Computed values

crystal  system  functional  remark  forward activation energy [eV]  activation energy for the reverse reaction, Ea,r [eV]  EFS − EIS [eV]
near-interface Si dangling bond (back bonds: 2 Si, 1 O) in SiO2 on Si(001)  1.2 Å into the Si from interface 1, total charge 0, reaction: Si• + H2 → Si-H + H  LC-ωPBE  one path at one site in one model; the released atom ends up bonded, not free; the same calculation in HSE06 missed its lab check  0.90  1.42  -0.52